Relaxed structures from a DFT study of these cases:
- a Ga dangling bond (backed by three N) with added O near the interface of Si3N4 on the polar faces of Al0.25Ga0.75N
- a Ga dangling bond (backed by three N) near the interface of Si3N4 on the polar faces of Al0.25Ga0.75N

They can include metastable forms and reference structures, such as a clean host or a free molecule. Learned potentials proposed many of the starting structures, and made any amorphous part.

A periodic cell (Al20Ga55H20N146OSi50, charge -1), relaxed in HSE06:
292
Lattice="11.4786 0 0 -0.4415 11.4701 0 -0.3003 -0.2072 23.7841" pbc="T T T"
H 7.299 10.321 0.016
N 10.199 1.204 0.476
N 0.038 6.634 0.536
N 9.174 4.41 0.676
N 6.994 1.981 0.8
N 3.834 2.718 0.828
N 0.751 3.525 0.837
N 6.094 5.029 0.76
N 2.124 8.902 0.843
N 10.564 9.684 0.825
N 4.308 11.076 0.768
N 8.307 7.375 0.917
N 5.245 8.043 0.91
N 1.638 0.418 0.958
N 3.102 5.809 0.961
N 7.473 10.422 1.004
Ga 8.746 2.501 1.242
Ga 10.141 7.86 1.333
Al 9.253 10.973 1.317
Ga 6.539 0.275 1.419
Ga 3.367 0.896 1.429
Al 0.407 1.681 1.355
Ga 5.689 3.194 1.391
Ga 10.952 4.875 1.392
Ga 7.836 5.576 1.439
Al 4.767 6.269 1.449
Ga 1.788 7.052 1.371
Al 0.84 10.191 1.422
Ga 2.581 4.096 1.454
Ga 6.989 8.633 1.54
Ga 3.902 9.331 1.492
N 8.795 2.518 3.249
N 9.229 10.939 3.232
N 0.36 1.758 3.27
N 10.965 4.849 3.305
N 10.104 7.842 3.292
N 0.863 10.076 3.328
N 6.529 0.205 3.366
N 3.497 0.956 3.377
N 5.664 3.323 3.351
N 2.578 4.056 3.401
N 7.828 5.549 3.363
N 4.829 6.33 3.369
N 1.734 7.114 3.367
N 6.95 8.614 3.448
N 3.9 9.321 3.417
Ga 1.69 0.448 3.914
Ga 10.099 1.244 3.94
Ga 7.001 2.014 3.924
Al 3.044 5.831 3.917
Ga 10.547 9.648 3.931
Ga 3.906 2.756 3.986
Ga 0.805 3.523 3.962
Ga 9.205 4.288 3.951
Al 6.091 5.057 3.972
Ga -0.032 6.609 3.993
Ga 8.332 7.343 3.979
Al 5.219 8.079 4.013
Al 2.141 8.854 3.996
Ga 7.455 10.435 3.969
Ga 4.348 11.144 4.033
N 3.003 5.844 5.843
N 1.696 0.46 5.886
N 10.097 1.226 5.888
N 6.992 1.958 5.892
N 3.898 2.75 5.925
N 0.776 3.546 5.913
N 9.254 4.301 5.897
N 6.111 5.043 5.854
N -0.029 6.56 5.94
N 8.337 7.361 5.912
N 5.196 8.128 5.89
N 2.167 8.851 5.894
N 10.535 9.651 5.878
N 7.425 10.455 5.917
N 4.373 11.128 5.981
Al 6.554 0.215 6.532
Ga 8.764 2.499 6.515
Ga 5.675 3.258 6.532
Ga 2.571 4.053 6.519
Al 10.985 4.802 6.526
Ga 7.876 5.558 6.502
Ga 4.778 6.319 6.518
Al 1.726 7.093 6.493
Ga 10.114 7.875 6.539
Ga 6.978 8.646 6.511
Al 3.898 9.362 6.523
Ga 0.831 10.143 6.545
Ga 9.212 10.917 6.548
Ga 3.456 0.963 6.563
Ga 0.384 1.739 6.553
N 6.546 0.219 8.43
N 8.761 2.502 8.45
N 10.996 4.79 8.417
N 7.83 5.552 8.432
N 1.731 7.094 8.379
N 3.925 9.324 8.408
N 3.427 0.997 8.522
N 0.414 1.702 8.513
N 5.641 3.284 8.481
N 2.613 4.009 8.473
N 4.832 6.311 8.473
N 10.107 7.911 8.475
N 6.948 8.628 8.451
N 0.842 10.182 8.509
N 9.211 10.913 8.493
Ga 9.202 4.308 9.036
Ga -0.036 6.603 9.03
Ga 8.315 7.358 9.025
Al 5.226 8.086 9.036
Al 1.706 0.447 9.145
Ga 10.087 1.233 9.119
Ga 6.987 2.001 9.108
Al 3.907 2.765 9.092
Ga 0.848 3.513 9.136
Al 6.112 5.028 9.062
Ga 3.026 5.813 9.097
Ga 2.156 8.858 9.114
Ga 7.429 10.412 9.104
Ga 4.328 11.126 9.059
Ga 10.556 9.697 9.208
N 6.133 4.992 10.95
N -0.013 6.644 10.947
N 8.343 7.379 10.927
N 5.212 8.08 10.918
N 10.071 1.292 11.048
N 3.914 2.771 10.977
N 9.202 4.315 10.952
N 2.969 5.837 11.039
N 4.284 11.038 10.994
N 1.666 0.437 11.05
N 7.052 1.984 11.068
N 0.827 3.492 11.126
N 2.179 8.808 11.078
N 7.426 10.414 11.058
N 10.549 9.758 11.216
Ga 10.975 4.865 11.533
Ga 6.475 0.175 11.634
Ga 3.454 0.959 11.575
Al 0.352 1.7 11.649
Al 8.804 2.579 11.602
Ga 7.863 5.615 11.597
Ga 4.79 6.263 11.569
Ga 10.098 7.902 11.609
Ga 6.984 8.598 11.577
Al 3.93 9.262 11.606
Ga 5.679 3.217 11.675
Al 1.675 7.069 11.68
Ga 2.617 4.045 11.794
Ga 9.114 11.042 11.819
Ga 0.934 10.115 11.878
H 0.265 1.473 13.222
O 3.582 1.104 13.38
N 9.032 2.951 13.389
N 10.818 5.217 13.448
N 6.974 8.243 13.445
N 6.087 0.102 13.462
N 8.098 5.763 13.503
N 5.021 6.091 13.46
N 1.398 7.156 13.548
N 9.992 7.818 13.498
N 4.054 8.687 13.554
N 5.505 3.075 13.72
N 2.973 4.291 13.66
N 9 0.031 13.785
N 1.538 9.82 13.826
H 0.006 4.55 13.873
Si 9.182 4.566 13.934
Si 8.395 7.408 14.009
Si 5.489 7.602 14.043
H 4.274 9.611 13.957
H 6.467 3.1 14.071
Si -0.21 6.848 14.114
Si 4.96 1.19 14.189
Si 4.587 4.619 14.207
H 0.486 2.652 14.317
Si 2.378 8.353 14.318
H 9.246 10.972 14.356
Si 7.35 -0.052 14.588
Si 8.9 1.76 14.619
N 0.588 3.428 14.979
Si 2.204 3.912 15.118
Si 0.881 10.607 15.123
N 7.429 1.465 15.322
N 1.491 0.804 15.425
N 9.265 4.338 15.598
N 10.659 10.639 15.564
N 3.357 2.724 15.731
N 8.459 7.88 15.711
N 4.551 0.397 15.787
N 10.184 1.872 15.796
N 5.688 7.661 15.754
N 6.529 10.212 15.754
N 4.718 4.809 15.945
N -0.377 6.806 15.871
Si 10.677 3.482 16.023
N 2.811 8.056 16.008
Si -0.099 0.792 16.176
Si 2.973 1.172 16.187
H 9.076 5.113 16.215
N 1.967 5.263 16.258
Si 7.021 8.639 16.258
Si 9.798 7.591 16.744
H 6.385 1.998 16.841
Si 4.545 3.316 16.834
Si 4.374 7.931 16.75
N 1.283 10.017 16.761
Si 5.232 10.864 16.764
Si 0.512 5.768 17.006
Si 3.465 5.379 17.052
Si -0.363 10.184 17.168
N 4.243 9.56 17.414
N 5.687 2.31 17.548
N -0.378 4.232 17.477
Si 2.513 9.162 17.451
H 6.809 6.049 17.692
N 2.552 1.37 17.828
N 10.297 8.905 17.808
N -0.14 0.289 17.897
N 9.4 6.433 17.937
N 4.063 6.694 17.949
N 6.833 0.1 18.034
N 7.081 8.776 17.99
N 3.518 4 18.067
H 1.961 0.656 18.224
H 8.836 2.134 18.375
N 0.607 6.754 18.448
Si 7.93 5.995 18.642
Si 7.362 10.358 18.724
Si 2.666 2.751 18.809
Si 10.074 3.896 18.901
Si 5.923 1.274 18.982
N 9.658 2.21 18.971
N 8.361 4.435 19.197
Si 10.565 6.52 19.22
N 2.105 8.849 19.196
Si 10.358 0.682 19.287
N 8.966 10.67 19.373
Si 6.495 8.128 19.548
Si 10.103 9.3 19.499
Si 4.272 6.283 19.667
N 4.976 -0.049 19.814
N 1.284 3.043 19.834
Si 1.602 7.271 19.794
N 10.925 4.99 19.939
N 3.776 2.319 20.021
N 5.425 4.914 20.036
N 2.561 5.866 20.133
N 7.494 6.868 20.091
N 4.892 7.928 20.117
N 6.384 2.49 20.205
N 9.896 7.773 20.177
N 6.633 9.751 20.166
Si 7.106 4.052 20.282
N 2.134 0.32 20.38
Si 1.715 10.065 20.432
Si 1.119 4.669 20.471
N -0.031 9.888 20.459
Si 4.892 3.374 20.609
Si 4.782 9.748 20.643
Si 3.768 0.746 20.655
Si 1.126 1.608 20.909
N 10.984 0.942 21.006
H -0.386 10.704 20.969
Si 8.684 7.374 21.314
N 0.695 7.367 21.412
H 0.15 8.227 21.357
N 3.142 9.887 21.523
Si 7.26 10.088 21.76
N 8.373 0.273 22.027
N 7.35 4.316 22.027
N 0.768 4.834 22.188
N 9.538 6.031 22.218
N 8.195 8.739 22.177
N 4.068 0.941 22.337
N 4.517 3.645 22.272
N 5.533 10.151 22.252
H 7.568 0.818 22.351
Si 9.81 1.256 22.375
N 1.665 2.302 22.4
N 10.107 3.036 22.387
H 5.477 6.144 22.395
Si -0.175 6.243 22.492
Si 8.957 4.405 22.684
Si 5.77 4.75 22.785
Si 4.053 10.828 22.799
Si 3.424 2.416 22.889
Si 0.367 3.353 22.897
H 1.893 8.683 23.607
H 10.216 9.458 23.587
H 7.956 7.334 23.692
H 4.976 7.89 23.675
